First-principles data

tetragonal Al3Ru4Ti in I4/mmm, (100) face, Al3Ru4Ti termination above Al3Ru4Ti
functional: r2SCAN
surface energy per unit area: 2.5 J/m^2

orthorhombic As2PtRb2 in Cmcm, (010) face, Rb termination above 2 As
functional: r2SCAN+rVV10
remark: The ionisation energy lies outside the usual range, so it may be wrong
surface energy per unit area: 0.3 J/m^2

CaMg2F6 in C2/m, (20-1) surface, ending in F over Mg
functional: r2SCAN
surface energy per unit area: 0.6 J/m^2

orthorhombic AlAu2 in Pnma, (210) face, Au4Al2 termination above AlAu2
functional: r2SCAN
surface energy per unit area: 0.8 J/m^2

trigonal As3MnS6Tl in P31c, (10-10) face, half a plane of S termination above S, As, Tl, As, S, 2 S, As, S, 2 Mn, S, As, 2 S, S, As, Tl, As, S, 2 S and S
functional: r2SCAN
surface energy per unit area: 0.1 J/m^2

BaMg2Si2O7 in C2/c, (001) surface, ending in MgO over O
functional: r2SCAN
surface energy per unit area: 1.3 J/m^2

tetragonal CaCu2Si2 in I4/mmm, (101) face, half a plane of Ca termination above Cu
functional: r2SCAN
surface energy per unit area: 1.3 J/m^2

HoCrB4 in Pbam, (100) surface, ending in B (out of HoCrB2) over B, HoCrB (out of HoCrB2) and B
functional: r2SCAN
surface energy per unit area: 3.2 J/m^2